Crystal; System; Functional; Remark; Adsorption energy ΔE_ads (exothermic negative) [eV]
HI adsorbed on Ru(0001) precovered with 0.6 cymene per nm²; 1.59 nm² cell, cymene: p-cymene; r2SCAN+rVV10//rev-vdW-DF2; "the same calculation in rev-vdW-DF2 missed its lab check on clean surfaces; an adsorbed state may be short-lived"; -0.97